At the r²SCAN+rVV10 level, PdGe (101) [Pnma] grown on AuSn4 (001) [Ccce] shows a work of separation per unit area of 1.51 J m-2, a shortest interfacial contact distance of 2.61 angstrom and a work function difference (film minus the substrate) of 0.519 eV. According to r²SCAN+rVV10 with HSE06 band edges, the RbErS2 (10-11) [R-3m]/Si (100) [Fd-3m] heterointerface, fit 2 (remark: 4f levels left out) has a valence band offset E_v(film) − E_v(substrate) of -1.77 eV and a conduction band offset E_c(film) − E_c(substrate) of 0.278 eV. According to G0W0 with spin-orbit coupling, Ba3Mo2O9 [R-3c] has a computed band-gap energy of 4.77 eV. At the r²SCAN+rVV10 level, MgBr2 (0001) [P-3m1] grown on SrTiO3 (100) [Pm-3m] shows a work of separation per unit area of 0.276 J m-2, a shortest interfacial contact distance of 3.12 angstrom and an interfacial dipole energy of -0.183 eV. According to r²SCAN+rVV10, Al (111) [Fm-3m] grown on TiGe2 (111) [Fddd] has a work of separation per unit area of 1.61 J m-2, a shortest interfacial contact distance of 2.41 angstrom and a work function difference (film minus the substrate) of -0.308 eV. At the r²SCAN+rVV10 level, BiInO3 (110) [Pna21] grown on BaCu2O2 (001) [I41/amd] shows a shortest interfacial contact distance of 1.83 angstrom. At the r²SCAN+rVV10 with HSE06 band edges level, a vertical Mo0.5W0.5Se2/PbBi2Te4 heterostructure of monolayers shows a conduction band offset E_c(top layer) − E_c(bottom layer) of 1.28 eV. According to HSE06 with r²SCAN's spin-orbit shift, a vertical SrFI/SnSe2 heterostructure of monolayers has a computed bandgap of the bottom layer of 1.45 eV and a computed bandgap of the top layer of 5.42 eV. According to r²SCAN+rVV10 with HSE06 band edges, Pnma PtSi(101) on F-43m YNiBi(110) (remark: this method failed a lab check: a barrier's change between two metals on one substrate) has an n-type SBH of 0.123 eV and a p-type SBH of 0.0966 eV. At the r²SCAN with HSE06 band edges level, Mg on Cd2SeTe(001) (remark: this method failed a lab check: a barrier's change between two contacts on one III–V crystal; this method failed a lab check: a barrier's change between two nitrides or other such compounds on Si or Ge) shows an n-type SBH of -0.352 eV and a p-type SBH of 1.45 eV. According to r²SCAN+rVV10 with HSE06 band edges, the KZnF3 (100) [Pm-3m]/GaSb (100) [F-43m] heterointerface has a valence band offset E_v(film) − E_v(substrate) of -4.28 eV and a conduction band offset E_c(film) − E_c(substrate) of 1.48 eV. At the r²SCAN+rVV10 with HSE06 band edges level, the MgO (100) [Fm-3m]/NaBr (100) [Fm-3m] heterointerface shows a valence band offset E_v(film) − E_v(substrate) of 1.07 eV and a conduction band offset E_c(film) − E_c(substrate) of 2.42 eV. According to HSE06 + spin-orbit coupling, the InAsP (P content 56.25%)–InAs heterointerface on InAs0.4375P0.5625(001) has a conduction band offset E_c(second layer) − E_c(first layer) of -0.264 eV, a valence band offset E_v(first layer) − E_v(second layer) of -0.296 eV, a computed bandgap of the first layer of 0.876 eV and a computed bandgap of the second layer of 0.316 eV. At the r²SCAN+rVV10 level, Se (10-10) [P3121] grown on GeO2 (100) [P42/mnm], fit 2 shows a work of separation per unit area of 0.281 J m-2, a shortest interfacial contact distance of 2.99 angstrom and an interfacial dipole energy of -0.545 eV. According to r²SCAN+rVV10 with HSE06 band edges, P63/mmc C(0001) on R-3 In6WO12(0001) (remark: this method failed a lab check: a barrier's change between two metals on one substrate) has an n-type SBH of 0.393 eV and a p-type SBH of 3.33 eV. According to r²SCAN+rVV10, La2O3 (110) [Ia-3] grown on Sb2Se3 (100) [Pnma] has a work of separation per unit area of 0.601 J m-2, a shortest interfacial contact distance of 1.99 angstrom and an interfacial dipole energy of -1.86 eV. According to r²SCAN+rVV10, LiCl (100) [Fm-3m] grown on TeO3 (01-12) [R-3c] has a work of separation per unit area of 0.450 J m-2, a shortest interfacial contact distance of 1.92 angstrom and an interfacial dipole energy of -0.786 eV. At the r²SCAN+rVV10 with HSE06 band edges level, the Mo (110) [Im-3m]/CaMg2As2 (0001) [P-3m1] contact, fit 3 (remark: this method failed a lab check: a barrier's change between two metals on one substrate) shows an n-type SBH of 0.404 eV and a p-type SBH of 1.44 eV. At the r²SCAN+rVV10 level, P42/mnm MoO2(101) on P-6m2 WC(10-10), fit 3 shows a work of separation per unit area of 2.98 J m-2 and a shortest interfacial contact distance of 1.43 angstrom. At the DFT (r2SCAN) level, Ti8GeSi7 [P-1] shows a modulus of rigidity of 102 GPa and a Young's modulus of 250 GPa. According to r²SCAN+rVV10, the Re (0001)/Bi2Te3 monolayer contact has an unrelaxed W_sep of 1.70 J m-2, an equilibrium interlayer distance d_eq of 2.41 angstrom, a WF of the contact of 4.88 eV and a sheet-induced vacuum level shift of -0.506 eV. At the r²SCAN+rVV10 level, P-3m1 Sb2Te(0001) on R-3m Bi2Te2Se(0001) shows a shortest interfacial contact distance of 3.63 angstrom and an interfacial dipole energy of -0.106 eV. According to r²SCAN+rVV10, NbGa3 (101) [I4/mmm] grown on Al2Ge2O7 (100) [C2/c] has a shortest interfacial contact distance of 1.84 angstrom and an interfacial dipole energy of -0.669 eV. At the r²SCAN+rVV10 with HSE06 band edges level, the SrZnF4 (001) [I41/a]/KMgF3 (100) [Pm-3m] heterointerface shows a valence band offset E_v(film) − E_v(substrate) of -0.961 eV and a conduction band offset E_c(film) − E_c(substrate) of -3.10 eV.